Computed values

Task: estimate the HSE06 hybrid DFT result for rubidium vanadium fluoride (Rb2VF4) in I4/mmm.
Answer: highest spin moment of any atom 2.443 μ_B

Task: estimate the SCAN+rVV10 result for ilmenite TiNiO3 in R-3 (under uniaxial strain of +4.5% in the [1-100] direction) (remark: not the ground state).
Answer: highest spin moment of any atom 1.670 μ_B
Experimentally, unstrained TiNiO3 (R-3) has an ordered moment of 2.3 μB (for Ni, neutron diffraction).

Task: estimate the HSE06 hybrid DFT result for iron nickel mercury nitride (FeNi2HgN) in P4/mmm (remark: doubtful).
Answer: highest spin moment of any atom 3.111 μ_B

Task: estimate the HISS result for VZr2S3Se3 in P3m1.
Answer: highest spin moment of any atom 1.489 μ_B

Task: estimate the HSE06 hybrid DFT result for TaV2MoO6 in R3 (at 7.5 GPa) (remark: doubtful).
Answer: highest spin moment of any atom 2.476 μ_B

Q: What does PBEsol+SOC give for rubidium cerium sulfide (RbCeS2) in R-3m (under uniaxial strain of +1.2% in the [1-100] direction)?
A: The highest spin moment of any atom is 0.871 μ_B and the maximum absolute local orbital moment is 0.701 μ_B.

Q: What does HSE06 hybrid DFT give for manganese oxide (MnO) in Cmc21?
A: The highest spin moment of any atom is 4.392 μ_B.
Experimentally, MnO (Fm-3m) has an ordered moment of 5 μB (for Mn, neutron diffraction).

Q: What does r2SCAN meta-GGA give for NiZrO3 in R-3 (+1% biaxial strain in the (10-10) plane)?
A: The highest spin moment of any atom is 1.690 μ_B, the strain energy is 1.676 meV per atom and the average in-plane stress (tensile positive) is 2.353 GPa.